Compound & Case & Functional & Remark & Infrared band strength per cell for out-of-plane polarisation [km/mol] \\
\hline
(0001) surface of β-Si3N4 bearing 6.0 NH2 and 6.0 NH per square nanometer & band of the twist of NH2 bonded to Hf and Si (mixed with the rock of NH2 bonded to Hf and Si; 2 modes per cell) at the reacting site after the step N-H* + Hf(OMe)4 → N-Hf(OMe)3* + MeOH, lateral cell size 1.5 nm² & GGA-PBEsol & not checked against measurements; the product may have lower forms & 23 \\
Si(001)-2×1 with adsorbed H on all spectator sites & band of the symmetric Si-H stretch of SiH2 bonded to two Si (one mode per cell) at the reacting site after the step Si2H6(g) → Si2H5* + H* (at the two atoms of one dimer (bare Si and bare Si)), lateral cell size 2.4 nm² & r2SCAN+rVV10 & not checked against measurements; this method's intensities are noisy on Si and Ge, and weak ones by twofold or more; the product may have lower forms & 1.3 \\